Simulation summary

According to r2SCAN, Ba2Ir2Zn (space group Immm) has a magnetic moment per atom of 0.00 μB per atom.
At the r2SCAN level, As3 Ba5 O12 S1 (space group P2₁/m) shows a magnetic moment per atom of 0.05 μB per atom.
At the r2SCAN level, Cr1 Ru2 Zn1 (space group P4/mmm) shows a magnetic moment per atom of 0.22 μB per atom.
According to r²SCAN+rVV10, Co1 Gd4 I5 (space group P-1) has a magnetic moment per atom of 0.00 μB per atom.